{"formula": "Ba2Al", "sg": "I4/mmm", "xc": "SOGGA11", "remark": "doubtful: it relaxed to a cell whose proportions differ from the given one's by over 8%", "DOS near E_F (about ±0.4 eV) [states/eV per atom]": 1.003}
{"formula": "rhombohedral SrLaAsS", "sg": "#160", "xc": "MACE-MPA-0+D3(BJ) (machine-learned potential)", "modulus of rigidity (Hill average) [GPa]": 35.92, "polycrystalline Young's modulus (Hill) [GPa]": 89.09, "elastic modulus C11 [GPa]": 103.9, "elastic modulus C12 [GPa]": 30.38, "elastic modulus C13 [GPa]": 40.21, "elastic modulus C33 [GPa]": 85.03}
{"formula": "tetragonal SrYGa4", "sg": "#119", "xc": "mBEEF", "DOS near E_F (about ±0.4 eV) [states/eV per atom]": 0.532}
{"formula": "tetragonal Zr2TaRh", "sg": "#123", "case": "(110) surface plane, 7.0 Å thick layer", "xc": "DFT-r2SCAN", "surface energy γ [J m-2]": 2.1}